We ran r2SCAN+rVV10 on ScPoAt (No. 59) and found that its energy above hull (E_hull) is 7 meV atom⁻¹, its ρ is 7.12 g/cm3, its spin-orbit-corrected formation energy per atom is -1.000 eV atom⁻¹ and its density of states at the Fermi level with spin-orbit coupling is 0.07 per eV per atom.